Computed values

With PBE0-D3(BJ)//ωB97X-D3(BJ), we obtain for the gas-phase dissociative ionization e⁻ + MoCp(allyl)(CO)2 → Mo(allyl)(CO)2⁺ + Cp + 2 e⁻ (remark: not checked against measurements) an Eth (thermochemical, 0 K) of 11.46 eV.